DFT results

At the DFT (r2SCAN) level, cubic SnGe$_{5}$N$_{8}$ [No. 216] shows a volume of 10 Å³ per atom.
At the DFT-PBEsol level, tetragonal Bi$_{2}$VSbO$_{8}$ [No. 82] (at 5 GPa) shows a volume of 13 Å³ per atom.
According to r²SCAN+SOC, hexagonal Mg$_{3}$Pt$_{2}$CuGa$_{3}$ [No. 189] has a volume of 16 Å³ per atom.
According to DFT (LDA), hexagonal Zr$_{3}$IrNi$_{2}$Zn$_{3}$ [No. 189] has a volume of 15 Å³ per atom.
According to DFT (r2SCAN), tetragonal In$_{2}$GaAsSb$_{2}$ [No. 115] (at 2 GPa) has a volume of 30 Å³ per atom.
According to DFT (r2SCAN), tetragonal TiIrGeSi [No. 99] has a volume of 14 Å³ per atom.
At the MACE-MPA-0 (machine-learned potential) level, tetragonal CdGa$_{2}$GeAs$_{4}$ [No. 121] shows a volume of 25 Å³ per atom.
At the PET-OMAD-S (machine-learned potential) level, hexagonal Ta$_{2}$BP [No. 194] shows a volume of 14 Å³ per atom.